| Formula | Space group | System | Method | WF [eV] |
|---|---|---|---|---|
| Fe6Co2N | I4/mmm | (101) surface, 12.3 Å film | DFT-PBEsol | 4.92 |
| AuIn8Bi2 | - | thin film exposing the (100) face, thickness: approx. 8 Å, indexing: ordered cell, substitution: Ga for outermost In | DFT-r2SCAN | 3.92 |
| orthorhombic Co2N | Pnnm | (1 0 0) surface plane, 8.4-Å-thick slab | DFT-HSE06 | 4.62 |
| tetragonal HfGeTe | P4/nmm | (1 0 0) surface plane, 7.7-Å-thick slab | rev-vdW-DF2 | 4.49 |
| Ca6Mg2O | Fm-3m | (111) surface, 11.7 Å film | HISS | 3.36 |
| NiHfAs2 | - | thin film exposing the (100) face, ~10 Å thick, indexed on the ordered crystal's axes | DFT-r2SCAN | 4.47 |
| tetragonal Ir4Ni5 | I4/mmm | (1 1 0) surface plane, 16.5-Å-thick slab | vdW-DF2 | 5.09 |
| hexagonal Sc6IrSb2 | P-62m | (10-10) surface plane, 13.2-Å-thick slab | HSE12 | 3.12 |